Relaxed structures from a DFT study of Ce on Al's site in InAl7N8 (Cm)

They can include metastable forms and reference structures, such as a clean host or a free molecule. Learned potentials proposed many of the starting structures, and made any amorphous part.

A periodic cell (Al27CeIn4N32, charge -2, atomic moments summing to 1.9 μB), relaxed in r2SCAN with forces of up to 0.31 eV/Å left:
64
Lattice="-5.0701 6.3149 5.4776 5.0701 6.3149 -5.4776 -5.1002 6.3149 -5.4806" pbc="T T T"
Al -0.014 11.088 -8.243
N -0.724 9.501 -7.508
Al -2.624 9.536 -7.362
Al -2.528 12.628 -7.271
Al -2.632 15.8 -7.27
N -0.635 12.596 -7.242
N -3.3 9.846 -5.647
In -5.048 6.401 -5.49
In -0.035 9.47 -5.535
N 2.083 9.466 -5.507
In -5.071 12.601 -5.474
Al -0.024 12.62 -5.417
N -2.969 12.703 -5.446
N -3.167 15.724 -5.42
Al -5.102 15.794 -5.429
N -0.392 7.728 -4.463
Ce -2.757 7.891 -4.536
Al 2.466 7.899 -4.505
N -5.791 10.938 -4.466
Al -2.552 11.128 -4.542
N -0.677 11.147 -4.468
Al -2.517 14.216 -4.499
N -5.751 14.311 -4.488
N -5.734 17.281 -4.499
N -5.843 8.081 -4.386
N 1.895 4.814 -2.764
N -3.177 4.723 -2.713
Al -0.017 4.763 -2.729
Al -5.166 7.891 -2.65
Al 0.034 7.862 -2.691
N 1.921 7.877 -2.651
Al -5.103 11.002 -2.742
N -3.188 11.013 -2.721
Al -0.023 11.05 -2.727
Al -5.102 14.229 -2.749
N -3.191 14.222 -2.714
N -3.319 7.945 -2.302
N -0.739 12.595 -1.984
N -0.633 3.174 -1.867
N -0.73 6.316 -1.948
N -5.836 9.5 -1.913
Al -7.559 12.567 -1.927
N -5.627 12.623 -1.865
Al -2.521 3.156 -1.841
Al -2.625 6.308 -1.759
N -0.569 9.463 -1.801
Al -2.6 12.62 -1.843
Al -2.493 9.496 -1.735
N -8.002 12.279 -0.216
Al -0.063 3.161 -0.023
In -5.026 9.445 0.002
Al -5.055 12.579 0.001
N -3.109 12.609 -0.011
N -3.152 6.277 0.085
N -2.926 9.512 0.085
Al -2.547 4.69 0.941
Al -7.589 10.973 0.946
N -5.707 7.774 1.045
Al -2.522 7.892 0.953
N -5.71 11.138 1.011
Al -2.493 11.092 0.957
N -3.196 4.696 2.7
N -3.146 7.878 2.749
Al -5.063 7.865 2.819

A periodic cell (Al27CeIn4N32, atomic moments summing to 0.9 μB), relaxed in r2SCAN with forces of up to 0.13 eV/Å left:
64
Lattice="-5.0701 6.3149 5.4776 5.0701 6.3149 -5.4776 -5.1002 6.3149 -5.4806" pbc="T T T"
Al -0.036 11.036 -8.199
Al -2.652 9.546 -7.369
N -0.75 9.47 -7.441
Al -2.521 12.623 -7.284
N -0.626 12.592 -7.267
Al -2.63 15.798 -7.278
N -3.316 9.777 -5.634
In 0.069 9.506 -5.521
N 2.176 9.47 -5.499
In -5.092 12.631 -5.487
N -2.992 12.689 -5.468
Al -0.04 12.618 -5.427
N -3.182 15.736 -5.437
Al -5.118 15.771 -5.426
Al -2.576 11.124 -4.56
N -0.304 7.763 -4.481
Ce -2.585 7.93 -4.497
Al 2.546 7.888 -4.524
N -5.673 8.019 -4.458
N -5.779 10.968 -4.453
N -0.697 11.137 -4.477
Al -2.545 14.213 -4.518
N -5.773 14.309 -4.463
N -5.746 17.24 -4.455
N 1.879 4.813 -2.762
N -3.189 4.734 -2.714
Al -0.031 4.776 -2.747
Al 0.086 7.87 -2.693
N 1.98 7.878 -2.682
Al -5.104 11.025 -2.728
N -3.184 11.003 -2.727
Al -0.031 11.046 -2.738
Al -5.117 14.219 -2.726
N -3.201 14.223 -2.719
Al -5.177 7.911 -2.629
N -3.329 7.92 -2.336
N -0.742 6.336 -1.97
N -0.723 12.623 -2.006
Al -2.502 3.153 -1.858
N -0.608 3.165 -1.872
N -5.836 9.507 -1.933
Al -7.592 12.562 -1.892
Al -2.595 12.622 -1.864
N -0.585 9.454 -1.808
N -5.656 12.622 -1.822
Al -2.634 6.3 -1.723
Al -2.513 9.484 -1.718
N -8.135 12.364 -0.155
Al -0.09 3.23 -0.019
In -5.058 9.469 -0.001
Al -4.996 12.59 0.003
N -3.059 12.602 -0.015
In -0.043 12.597 -0.042
N -3.166 6.279 0.102
N -2.958 9.494 0.091
Al -7.628 10.979 0.932
Al -2.534 4.713 0.968
N -5.736 7.78 1.007
Al -2.545 7.887 0.981
Al -2.508 11.066 0.967
N -5.75 11.176 0.991
N -3.201 4.702 2.723
Al -5.085 7.877 2.746
N -3.171 7.875 2.793

A periodic cell (Al27CeIn4N32, charge +1), relaxed in r2SCAN with forces of up to 0.18 eV/Å left:
64
Lattice="-5.0701 6.3149 5.4776 5.0701 6.3149 -5.4776 -5.1002 6.3149 -5.4806" pbc="T T T"
Al -0.036 10.958 -8.189
N -0.756 9.427 -7.449
Al -2.632 9.453 -7.325
Al -2.58 12.548 -7.255
Al -2.725 15.864 -7.253
N -0.687 12.387 -7.153
N -2.967 6.328 -5.476
Al -0.035 6.319 -5.459
N -3.173 9.457 -5.459
In -0.024 9.502 -5.513
N 2.072 9.5 -5.498
In -5.105 12.627 -5.445
N -3.012 12.618 -5.435
Al -0.038 12.567 -5.378
Al -5.122 15.788 -5.407
N -3.197 15.797 -5.408
Al -2.452 7.895 -4.558
Al 2.447 7.892 -4.611
N -0.585 7.795 -4.472
N -5.753 10.902 -4.451
Al -2.569 11.036 -4.511
Al -2.559 14.206 -4.526
N -5.77 14.32 -4.461
N -5.756 17.28 -4.455
N -0.702 11.124 -4.427
N -3.192 4.737 -2.712
N 1.881 4.727 -2.728
Al -0.012 4.762 -2.737
Ce -5.178 7.946 -2.719
N -2.931 7.915 -2.716
Al 0.018 7.878 -2.714
N 2.006 7.877 -2.707
N -3.204 11.011 -2.701
Al -5.112 11.135 -2.709
Al -0.02 11.074 -2.725
Al -5.099 14.228 -2.73
N -3.189 14.227 -2.72
N -0.742 12.627 -1.999
N -0.597 3.176 -1.88
N -0.648 6.31 -1.937
Al -2.511 3.162 -1.843
Al -2.521 6.285 -1.809
Al -2.411 9.5 -1.806
N -0.503 9.484 -1.788
N -5.934 9.742 -1.804
Al -7.591 12.65 -1.842
Al -2.618 12.629 -1.837
N -5.678 12.684 -1.819
Al -0.021 3.194 -0.069
In 0.032 12.586 -0.086
N -3.15 6.311 0.021
N -2.951 9.472 -0.001
N -3.176 12.604 0.003
In -5.056 9.522 0.078
N -0.758 1.691 0.73
Al -2.541 4.725 0.957
N -5.744 7.779 0.973
Al -2.541 7.89 0.955
Al -7.622 11.065 0.962
Al -2.533 11.06 0.954
N -5.755 11.204 1.026
Al -5.106 7.876 2.732
N -3.201 4.79 2.751
N -3.199 7.875 2.75

A periodic cell (Al27CeIn4N32, charge -1), relaxed in r2SCAN with forces of up to 0.11 eV/Å left:
64
Lattice="-5.0701 6.3149 5.4776 5.0701 6.3149 -5.4776 -5.1002 6.3149 -5.4806" pbc="T T T"
Al -0.038 10.993 -8.21
N -0.749 9.432 -7.473
Al -2.623 9.461 -7.335
Al -2.581 12.557 -7.264
Al -2.746 15.851 -7.288
N -0.723 12.348 -7.132
N -3.164 9.464 -5.468
In -0.055 9.535 -5.523
N 2.035 9.523 -5.505
In -5.038 6.319 -5.442
N -3.022 12.628 -5.436
Al -0.053 12.621 -5.397
Al -5.133 15.79 -5.424
N -3.209 15.781 -5.421
Al -2.45 7.874 -4.565
Al 2.423 7.911 -4.603
N -0.579 7.782 -4.525
N -5.754 10.945 -4.487
Al -2.57 11.05 -4.511
Al -2.566 14.205 -4.51
N -5.765 14.32 -4.47
N -5.764 17.248 -4.47
N -0.709 11.154 -4.416
Al -0.01 4.733 -2.78
N -3.175 4.727 -2.733
N 1.877 4.726 -2.732
Ce -5.143 7.925 -2.73
N -2.843 7.92 -2.73
Al -0.038 7.872 -2.744
N 1.924 7.864 -2.713
N -3.201 11.024 -2.701
Al -5.124 11.124 -2.735
Al -0.035 11.093 -2.708
Al -5.096 14.23 -2.739
N -3.193 14.229 -2.701
N -0.649 6.277 -1.977
N -0.594 3.186 -1.872
N -6.009 9.783 -1.884
Al -7.582 12.63 -1.865
N -0.718 12.623 -1.917
N -5.668 12.688 -1.851
Al -2.51 3.168 -1.836
Al -2.52 6.294 -1.832
Al -2.423 9.489 -1.799
N -0.508 9.489 -1.798
Al -2.599 12.631 -1.817
Al -0.031 3.206 -0.06
N -3.139 6.317 0.013
In -0.009 6.33 -0.007
In -5.049 9.397 -0.047
N -2.907 9.492 0.021
N -7.979 12.616 -0.035
Al -5.111 12.599 -0.01
N -3.185 12.605 0.005
N -0.829 1.756 0.696
Al -2.546 4.735 0.947
Al -2.54 7.901 0.948
Al -7.591 11.037 0.932
N -5.719 11.128 0.971
Al -2.533 11.063 0.954
N -5.781 7.76 1.072
N -3.229 4.798 2.726
Al -5.108 7.869 2.78
N -3.193 7.874 2.753

A periodic cell (Al27CeIn4N32, charge -1, atomic moments summing to 1.5 μB), relaxed in r2SCAN with forces of up to 0.11 eV/Å left:
64
Lattice="-5.0701 6.3149 5.4776 5.0701 6.3149 -5.4776 -5.1002 6.3149 -5.4806" pbc="T T T"
Al -0.032 11.002 -8.203
N -0.746 9.433 -7.472
Al -2.619 9.462 -7.329
Al -2.579 12.551 -7.253
Al -2.733 15.858 -7.266
N -0.737 12.323 -7.108
N -3.161 9.463 -5.461
In -0.05 9.54 -5.524
N 2.039 9.521 -5.497
In -5.035 6.304 -5.448
N -3.03 12.628 -5.425
Al -0.044 12.615 -5.396
Al -5.131 15.789 -5.413
N -3.21 15.785 -5.405
Al -2.438 7.882 -4.551
Al 2.431 7.904 -4.605
N -0.567 7.79 -4.514
N -5.751 10.922 -4.465
Al -2.566 11.051 -4.505
Al -2.568 14.204 -4.504
N -5.767 14.318 -4.464
N -5.774 17.246 -4.461
N -0.705 11.152 -4.406
Al -0.009 4.74 -2.766
N -3.168 4.724 -2.719
N 1.875 4.724 -2.728
Ce -5.162 7.92 -2.711
N -2.831 7.924 -2.725
Al -0.024 7.876 -2.732
N 1.946 7.87 -2.705
N -3.198 11.023 -2.694
Al -5.12 11.124 -2.712
Al -0.026 11.09 -2.703
Al -5.092 14.233 -2.734
N -3.188 14.227 -2.695
N -0.639 6.284 -1.959
N -0.591 3.187 -1.872
Al -7.578 12.634 -1.856
N -0.716 12.621 -1.923
Al -2.504 3.165 -1.828
Al -2.516 6.3 -1.829
Al -2.413 9.488 -1.804
N -0.499 9.491 -1.787
N -5.999 9.812 -1.823
Al -2.596 12.628 -1.812
N -5.666 12.697 -1.843
Al -0.027 3.194 -0.06
N -3.129 6.31 0.022
In -0.015 6.317 0.014
In -5.053 9.419 -0.009
N -2.922 9.483 0.011
N -7.978 12.627 -0.022
Al -5.109 12.607 -0.002
N -3.186 12.599 0.009
N -0.827 1.74 0.667
Al -7.592 11.045 0.947
Al -2.542 4.729 0.957
Al -2.541 7.897 0.95
N -5.722 11.148 0.992
Al -2.539 11.057 0.956
N -5.779 7.761 1.063
N -3.22 4.798 2.737
Al -5.108 7.868 2.78
N -3.193 7.876 2.756

A periodic cell (Al27CeIn4N32, charge -3), relaxed in r2SCAN with forces of up to 0.47 eV/Å left:
64
Lattice="-5.0701 6.3149 5.4776 5.0701 6.3149 -5.4776 -5.1002 6.3149 -5.4806" pbc="T T T"
Al -0.024 11.001 -8.203
N -0.747 9.438 -7.478
Al -2.614 9.459 -7.313
Al -2.743 15.859 -7.26
Al -2.579 12.56 -7.234
N -0.721 12.348 -7.131
In -0.135 9.549 -5.496
N 1.946 9.552 -5.504
N 1.775 6.285 -5.449
In -4.897 6.476 -5.359
N -3.136 9.492 -5.449
N -3.028 12.633 -5.409
N -3.213 15.762 -5.394
Al -5.149 15.857 -5.406
Al -2.544 7.784 -4.555
Al 2.26 7.909 -4.577
N -0.583 7.801 -4.478
N -5.738 10.935 -4.49
Al -2.546 11.066 -4.486
Al -2.568 14.198 -4.464
N -5.732 14.349 -4.473
N -5.743 17.342 -4.456
N -0.69 11.207 -4.398
Ce -5.177 7.93 -2.787
N -3.155 4.726 -2.72
Al 0.025 4.688 -2.74
N 1.902 4.728 -2.693
N -2.808 7.924 -2.674
Al -0.07 7.875 -2.709
N -3.178 11.02 -2.682
Al -5.097 11.118 -2.744
Al -0.036 11.124 -2.678
N -3.183 14.246 -2.662
Al -5.065 14.252 -2.746
N 1.884 7.86 -2.648
N -0.642 6.248 -1.965
N -5.604 12.699 -1.955
N -6.019 9.828 -1.88
Al -7.505 12.6 -1.895
Al -2.509 3.171 -1.79
N -0.588 3.163 -1.809
Al -2.515 6.299 -1.806
Al -2.406 9.489 -1.77
N -0.492 9.511 -1.784
N -0.725 12.612 -1.817
Al -2.618 12.636 -1.746
In -4.974 9.243 -0.081
N -7.479 12.486 -0.079
Al -0.035 3.142 -0.01
In -0.014 6.329 0.01
Al -5.347 12.535 -0.005
N -3.083 6.31 0.052
Al -5.091 6.389 0.076
N -2.804 9.53 0.057
N -1.053 1.842 0.778
Al -7.491 10.959 0.948
Al -2.54 4.707 0.96
Al -2.511 7.921 0.962
N -5.621 10.959 1.026
Al -2.534 11.117 0.966
N -5.824 7.716 1.193
N -3.233 4.795 2.729
N -3.178 7.867 2.774
Al -5.108 7.84 2.858

A periodic cell (Al27CeIn4N32, charge -3, atomic moments summing to 1.4 μB), relaxed in r2SCAN with forces of up to 0.32 eV/Å left:
64
Lattice="-5.0701 6.3149 5.4776 5.0701 6.3149 -5.4776 -5.1002 6.3149 -5.4806" pbc="T T T"
Al -0.029 11.004 -8.223
N -0.748 9.432 -7.502
Al -2.616 9.46 -7.33
Al -2.736 15.854 -7.27
Al -2.579 12.567 -7.243
N -0.727 12.327 -7.12
N -3.141 9.493 -5.468
In -0.149 9.548 -5.52
N 1.929 9.557 -5.526
In -4.915 6.474 -5.371
N -3.028 12.633 -5.416
Al -0.031 12.649 -5.403
N -3.211 15.769 -5.402
Al -5.137 15.857 -5.417
Al -2.555 7.782 -4.57
Al 2.246 7.91 -4.597
N -0.586 7.808 -4.49
N -5.758 10.929 -4.502
Al -2.557 11.058 -4.497
Al -2.557 14.203 -4.491
N -5.744 14.356 -4.495
N -5.771 17.326 -4.475
N -0.703 11.193 -4.394
Ce -5.171 7.915 -2.791
Al -5.095 11.099 -2.758
Al -5.061 14.251 -2.771
N -3.158 4.722 -2.736
Al 0.023 4.7 -2.731
N 1.898 4.732 -2.707
N -2.785 7.926 -2.683
Al -0.085 7.878 -2.716
N 1.872 7.864 -2.663
N -3.176 11.021 -2.692
Al -0.033 11.12 -2.681
N -3.169 14.244 -2.691
N -0.644 6.252 -1.957
N -5.597 12.698 -1.987
Al -7.497 12.599 -1.92
Al -2.508 3.169 -1.806
N -0.586 3.162 -1.83
Al -2.519 6.297 -1.825
Al -2.402 9.493 -1.793
N -0.495 9.518 -1.783
N -6.012 9.84 -1.837
Al -2.62 12.637 -1.763
N -0.726 12.621 -1.849
In -5.003 9.331 -0.054
N -7.462 12.496 -0.108
Al -0.046 3.13 -0.015
N -3.112 6.319 0.032
In -0.015 6.327 0.012
N -2.861 9.517 0.03
Al -5.36 12.551 -0.027
N -3.31 12.594 0.007
N -1.073 1.824 0.725
Al -2.555 4.707 0.938
Al -2.519 7.919 0.945
Al -7.507 10.984 0.938
Al -2.552 11.114 0.949
N -5.639 11.003 1.046
N -5.789 7.735 1.121
N -3.229 4.789 2.712
Al -5.105 7.845 2.826
N -3.179 7.867 2.751

A periodic cell (Al27CeIn4N32, charge -2, atomic moments summing to 0.8 μB), relaxed in r2SCAN with forces of up to 0.11 eV/Å left:
64
Lattice="-5.0701 6.3149 5.4776 5.0701 6.3149 -5.4776 -5.1002 6.3149 -5.4806" pbc="T T T"
Al -0.036 10.993 -8.21
N -0.744 9.428 -7.477
Al -2.614 9.452 -7.316
Al -2.715 15.855 -7.258
Al -2.571 12.554 -7.239
N -0.713 12.335 -7.111
N -3.156 9.473 -5.452
In -0.125 9.531 -5.501
N 1.956 9.542 -5.511
In -5.097 12.643 -5.447
N -3.009 12.623 -5.407
Al -0.029 12.597 -5.386
Al -5.115 15.837 -5.406
N -3.188 15.768 -5.392
In -4.905 6.435 -5.348
Al 2.293 7.906 -4.578
Al -2.543 7.792 -4.541
N -0.598 7.802 -4.466
N -5.749 10.933 -4.471
Al -2.558 11.043 -4.485
Al -2.539 14.196 -4.491
N -5.747 14.352 -4.477
N -5.779 17.293 -4.469
N -0.702 11.169 -4.371
Ce -5.158 7.919 -2.776
Al -5.055 14.249 -2.754
N -3.167 4.727 -2.717
Al 0.02 4.717 -2.712
N 1.897 4.722 -2.701
N -2.813 7.926 -2.659
Al -0.06 7.877 -2.698
N 1.901 7.863 -2.65
N -3.175 11.019 -2.677
Al -5.089 11.12 -2.728
Al -0.017 11.11 -2.662
N -3.154 14.234 -2.691
N -0.641 6.263 -1.931
Al -7.507 12.609 -1.91
N -5.604 12.704 -1.941
Al -2.509 3.168 -1.803
N -0.588 3.163 -1.834
Al -2.514 6.295 -1.803
Al -2.395 9.494 -1.784
N -0.494 9.51 -1.765
N -5.967 9.818 -1.81
Al -2.6 12.635 -1.754
N -0.699 12.628 -1.839
N -7.577 12.514 -0.101
Al -0.045 3.156 -0.02
N -3.122 6.314 0.043
In -5.034 9.411 -0.001
N -2.922 9.489 0.024
Al -5.318 12.58 -0.008
N -3.285 12.597 0.023
N -1.016 1.831 0.761
Al -2.546 4.705 0.951
Al -2.52 7.908 0.958
Al -7.536 11.006 0.958
Al -2.554 11.092 0.956
N -5.745 7.748 1.069
N -5.672 11.068 1.069
N -3.209 4.779 2.727
Al -5.097 7.85 2.811
N -3.178 7.867 2.758

A periodic cell (Al27CeIn4N32, charge -2, atomic moments summing to 2 μB), relaxed in r2SCAN with forces of up to 0.18 eV/Å left:
64
Lattice="-5.0701 6.3149 5.4776 5.0701 6.3149 -5.4776 -5.1002 6.3149 -5.4806" pbc="T T T"
Al -0.015 11.013 -8.2
N -0.739 9.438 -7.467
Al -2.611 9.46 -7.316
Al -2.734 15.859 -7.254
Al -2.578 12.55 -7.232
N -0.738 12.314 -7.093
N 1.863 6.282 -5.45
N 2.007 9.534 -5.49
In -0.078 9.552 -5.507
In -4.97 6.34 -5.361
N -3.152 9.46 -5.446
N -3.034 12.625 -5.405
Al -0.036 12.653 -5.389
Al -5.139 15.798 -5.4
N -3.216 15.769 -5.39
Al 2.397 7.91 -4.6
Al -2.462 7.849 -4.53
N -0.571 7.785 -4.508
N -5.752 10.936 -4.465
Al -2.558 11.051 -4.484
Al -2.569 14.2 -4.477
N -5.755 14.318 -4.45
N -0.7 11.175 -4.386
N -5.774 17.244 -4.446
Al -0.001 4.728 -2.758
N -3.146 4.714 -2.713
N 1.882 4.725 -2.707
Ce -5.186 7.918 -2.728
N -2.808 7.935 -2.698
Al -0.036 7.876 -2.726
N 1.931 7.867 -2.69
N -3.182 11.026 -2.673
Al -5.108 11.112 -2.714
Al -0.024 11.103 -2.68
Al -5.078 14.238 -2.722
N -3.179 14.227 -2.666
N -0.639 6.276 -1.958
Al -7.548 12.615 -1.868
N -0.695 12.615 -1.853
N -5.641 12.697 -1.859
Al -2.494 3.165 -1.804
N -0.58 3.19 -1.848
Al -2.522 6.304 -1.821
Al -2.405 9.488 -1.78
N -0.486 9.495 -1.778
N -6.02 9.844 -1.813
Al -2.58 12.63 -1.777
Al -0.025 3.191 -0.029
N -3.114 6.311 0.04
In -0.017 6.321 0.015
In -5.023 9.353 -0.023
N -2.872 9.501 0.04
N -7.878 12.586 -0.049
Al -5.138 12.586 0
N -0.893 1.769 0.642
Al -7.56 11.019 0.946
Al -2.542 4.726 0.963
Al -2.531 7.904 0.963
N -5.69 11.102 0.997
Al -2.53 11.07 0.975
N -5.8 7.745 1.136
N -3.223 4.794 2.735
Al -5.103 7.859 2.829
N -3.183 7.871 2.771

A periodic cell (Al27CeIn4N32, atomic moments summing to 0.9 μB), relaxed in r2SCAN with forces of up to 0.19 eV/Å left:
64
Lattice="-5.0701 6.3149 5.4776 5.0701 6.3149 -5.4776 -5.1002 6.3149 -5.4806" pbc="T T T"
Al -0.046 10.968 -8.177
N -0.755 9.418 -7.46
Al -2.628 9.456 -7.324
Al -2.575 12.547 -7.252
Al -2.724 15.86 -7.256
N -0.716 12.337 -7.12
N -2.958 6.328 -5.478
Al -0.032 6.31 -5.469
N -3.17 9.459 -5.461
In -0.033 9.515 -5.521
N 2.06 9.512 -5.498
In -5.107 12.626 -5.442
N -3.019 12.623 -5.425
Al -0.048 12.564 -5.387
Al -5.119 15.796 -5.401
N -3.201 15.794 -5.4
Al 2.449 7.896 -4.608
N -0.572 7.792 -4.494
Al -2.44 7.894 -4.548
N -5.755 10.903 -4.454
Al -2.573 11.038 -4.508
Al -2.557 14.207 -4.52
N -5.772 14.324 -4.462
N -5.753 17.284 -4.451
N -0.708 11.122 -4.414
N -3.192 4.74 -2.713
N 1.879 4.723 -2.731
Al -0.008 4.756 -2.746
Ce -5.151 7.932 -2.717
N -2.845 7.92 -2.716
Al -0.007 7.877 -2.717
N 1.971 7.873 -2.706
N -3.206 11.013 -2.697
Al -5.125 11.12 -2.701
Al -0.02 11.075 -2.72
Al -5.096 14.227 -2.734
N -3.187 14.23 -2.712
N -0.74 12.625 -2
N -0.596 3.181 -1.886
N -0.634 6.294 -1.934
Al -2.509 3.168 -1.837
Al -2.507 6.298 -1.817
Al -2.401 9.493 -1.808
N -0.494 9.495 -1.775
N -5.97 9.785 -1.788
Al -7.584 12.643 -1.844
Al -2.614 12.627 -1.833
N -5.672 12.692 -1.829
Al -0.03 3.18 -0.066
N -3.147 6.315 0.018
In -5.058 9.507 0.047
N -2.943 9.476 0.002
N -3.178 12.598 0.001
N -0.79 1.694 0.676
Al -2.542 4.731 0.957
N -5.748 7.774 0.985
Al -2.544 7.893 0.954
Al -7.616 11.063 0.959
Al -2.533 11.058 0.955
N -5.749 11.197 1.023
N -3.209 4.796 2.745
Al -5.11 7.877 2.735
N -3.2 7.874 2.754
In -5.036 6.286 5.404

A periodic cell (Al27CeIn4N32, charge +2, atomic moments summing to 0.8 μB), relaxed in r2SCAN with forces of up to 0.14 eV/Å left:
64
Lattice="-5.0701 6.3149 5.4776 5.0701 6.3149 -5.4776 -5.1002 6.3149 -5.4806" pbc="T T T"
Al -0.019 10.922 -8.209
N -0.755 9.423 -7.445
Al -2.633 9.454 -7.334
Al -2.627 12.537 -7.266
Al -2.731 15.87 -7.273
N -0.702 12.34 -7.133
N -2.966 6.34 -5.487
Al -0.03 6.331 -5.473
N -3.167 9.473 -5.472
In -0.022 9.5 -5.511
N 2.077 9.506 -5.504
In -5.115 12.647 -5.463
N -3.012 12.621 -5.446
Al -5.118 15.8 -5.425
N -3.184 15.808 -5.432
Al -0.016 12.566 -5.347
Al -2.474 7.907 -4.566
Al 2.44 7.908 -4.616
N -0.6 7.795 -4.472
N -5.751 10.918 -4.464
Al -2.564 11.04 -4.516
Al -2.561 14.218 -4.535
N -5.763 14.335 -4.47
N -5.752 17.299 -4.462
N -0.697 11.125 -4.424
Al -0.019 4.762 -2.755
N -3.19 4.745 -2.724
N 1.877 4.727 -2.743
Ce -5.242 7.859 -2.675
N -3.009 7.923 -2.726
Al 0.013 7.889 -2.723
N 2.02 7.876 -2.712
N -3.191 11.029 -2.71
Al -5.087 11.15 -2.735
Al -0.019 11.077 -2.721
Al -5.092 14.226 -2.738
N -3.185 14.238 -2.732
N -0.653 6.321 -1.957
N -0.734 12.647 -1.996
Al -2.507 3.167 -1.851
N -0.594 3.183 -1.883
N -5.904 9.721 -1.862
Al -7.587 12.659 -1.853
Al -2.528 6.292 -1.82
Al -2.427 9.507 -1.821
N -0.513 9.485 -1.799
Al -2.615 12.644 -1.846
N -5.672 12.68 -1.828
Al 0 3.221 -0.079
N -3.148 6.32 0.009
N -2.945 9.484 -0.012
N -3.164 12.624 -0.002
In -5.039 9.519 0.06
N -0.735 1.732 0.775
Al -2.544 4.734 0.949
Al -2.536 7.903 0.946
Al -7.624 11.074 0.945
Al -2.531 11.071 0.941
N -5.745 7.785 0.956
N -5.753 11.202 0.996
N -3.195 4.794 2.745
Al -5.099 7.892 2.724
N -3.195 7.88 2.737
In -5.027 6.29 5.394

A periodic cell (Al55CeIn8N64, charge +1), relaxed in r2SCAN with forces of up to 0.12 eV/Å left:
128
Lattice="-10.1702 -6.3149 -0.003 10.1702 -6.3149 0.003 0.0301 -6.3149 10.9582" pbc="T T T"
Al -0.023 -9.476 0.042
N 1.919 -9.483 0.031
In -10.148 -6.316 0.003
N -8.042 -6.316 0.013
Al -5.089 -6.315 0.033
N -3.143 -6.315 0.025
In -0.009 -6.316 0
N 2.097 -6.316 0.006
Al 5.04 -6.315 0.039
Al -0.023 -3.154 0.042
N 1.919 -3.148 0.032
N 7.01 -6.315 0.051
Al 2.579 -11.051 0.949
Al -2.54 -10.99 0.882
Al 7.629 -7.956 0.884
Al -7.591 -7.895 0.946
Al 2.524 -7.896 0.943
Al 2.524 -4.735 0.943
N -0.666 -10.951 1.042
N -0.651 -8.012 1.029
Al -2.533 -7.881 0.955
N -5.72 -7.781 1.011
N 4.39 -7.787 0.992
N -5.72 -4.849 1.011
N 4.39 -4.844 0.992
Al -2.533 -4.749 0.955
N -0.651 -4.618 1.029
N -0.667 -1.68 1.042
N -3.28 -10.827 2.623
N 6.89 -8.119 2.626
Al 0.09 -10.994 2.746
Al 5.009 -7.95 2.719
Al 5.01 -4.681 2.719
Al 0.09 -1.636 2.746
N 1.962 -11.014 2.754
N -8.209 -7.932 2.751
Al -5.093 -7.861 2.76
Al 0.01 -7.905 2.766
N 1.932 -7.91 2.775
N -3.174 -7.829 2.762
Al -5.094 -4.771 2.76
N -3.175 -4.802 2.762
Al 0.01 -4.725 2.766
N 1.933 -4.721 2.775
N -0.702 -9.483 3.528
N -5.802 -6.316 3.53
N 4.473 -6.316 3.511
N -0.702 -3.147 3.528
Ce -2.533 -12.63 3.613
Al 7.574 -9.568 3.642
Al -2.596 -9.378 3.639
N -0.306 -12.63 3.696
Al 2.479 -12.63 3.664
Al -7.565 -9.469 3.671
N -5.666 -9.451 3.684
Al 2.605 -9.476 3.674
N 4.505 -9.495 3.686
Al -2.478 -6.315 3.664
N -0.555 -6.315 3.676
Al 2.517 -6.315 3.655
In 0.024 -15.786 5.491
N 2.005 -12.629 5.544
N -8.039 -9.464 5.495
Al -5.083 -9.466 5.522
N -3.122 -9.48 5.5
In 0.024 -9.473 5.49
N 2.132 -9.48 5.497
Al 5.087 -9.477 5.525
N 7.048 -9.464 5.503
In -5.061 -6.315 5.477
N -2.945 -6.315 5.49
Al 0.013 -6.314 5.522
N 1.977 -6.315 5.509
In 5.029 -6.314 5.536
Al 0.096 -12.629 5.583
N -3.026 -12.63 5.71
Al 7.66 -11.062 6.447
Al -7.612 -11.036 6.45
Al -2.51 -7.882 6.444
Al -2.517 -14.24 6.515
Al 2.594 -14.216 6.457
N -0.639 -14.09 6.5
N -0.639 -11.169 6.501
Al -2.517 -11.019 6.514
Al 2.594 -11.043 6.457
N -5.735 -10.914 6.51
N 4.467 -10.937 6.505
N -5.704 -8.007 6.502
N 4.435 -8.03 6.513
Al 2.558 -7.908 6.453
N -0.63 -7.777 6.501
N -0.631 -4.852 6.501
Al 0.019 -14.192 8.249
Al 5.1 -14.226 8.247
Al 0.019 -11.067 8.25
Al 5.101 -11.033 8.247
N -3.152 -7.91 8.248
Al 0.014 -7.873 8.247
Al 0.014 -4.757 8.247
N -3.166 -14.242 8.278
N 1.929 -14.192 8.252
N -8.246 -11.071 8.251
N 1.928 -11.068 8.252
Al -5.08 -11.025 8.252
N -3.166 -11.018 8.278
N 7.018 -11.035 8.252
N 1.925 -7.874 8.254
Al 5.09 -7.92 8.255
N -0.694 -12.63 9.001
N -5.783 -9.467 9.008
N 4.388 -9.478 9.011
N -0.691 -6.315 9.018
Al -2.465 -15.787 9.128
N -0.548 -15.79 9.149
Al 2.502 -15.788 9.141
Al -7.555 -12.63 9.137
N -5.634 -12.63 9.144
Al -2.582 -12.63 9.14
Al 2.61 -12.63 9.139
N 4.533 -12.63 9.149
Al 7.593 -12.63 9.136
Al -2.465 -9.474 9.128
N -0.548 -9.469 9.15
Al 2.502 -9.472 9.141
N -2.93 -15.751 10.93
N -2.93 -9.51 10.93
In -5.041 -15.787 10.951
In -5.041 -9.474 10.951
